Simulation summary

GGA-PBEsol predicts that Sb substituting for P in Mg3Pb3P2TeO14 (P321) (1 in 4) has an energy of substitution of 5.16 eV.
HSE06 hybrid DFT gives the (001) surface of CoNi2Sn4 (C2/m) (10.0 Å film) an electron work function of 4.13 eV.
r2SCAN meta-GGA predicts that In substituting for Ge in beta-MoGe2 (I4/mmm) (1 in 18) has an energy of substitution of 0.89 eV.
GGA-PBEsol gives NaCaClBr₂(100) surface (Cmcm, orthorhombic) (4.1 Å thin film) an E_vac − E_CBM of 2.76 eV.
r2SCAN meta-GGA gives the (100) surface of VPd2NiGe2 (P21/m) (6.2 Å film) an electron work function of 4.60 eV.
MACE-MPA-0 (machine-learned potential) predicts that CdSnPAs (I2₁2₁2₁, orthorhombic) has an arithmetic mean of the Voigt and Reuss shear moduli of 16.53 GPa, a Young's modulus (Voigt–Reuss–Hill average) of 45.05 GPa, a ν_VRH of 0.363, a longitudinal acoustic velocity (polycrystalline average) of 3.900 km/s, a polycrystalline transverse sound velocity of 1.808 km/s and a Debye temperature Θ_D from the average sound velocity of 200.4 K.
r2SCAN meta-GGA gives Mn₂FeCo(112̄0) surface (R3m, rhombohedral) (4.9 Å thin film) a DOS near E_F (about ±0.2 eV) of 0.621 states/eV per atom, a spin polarization near the Fermi level of -43.12 % and a maximum local spin moment of 4.165 μ_B.
PBE0 gives CuCdGaS₃ (Cm, monoclinic) a calculated width of the largest electronic gap close to E_F of 2.102 eV and a calculated energy separation between the highest filled and lowest empty states of 2.102 eV.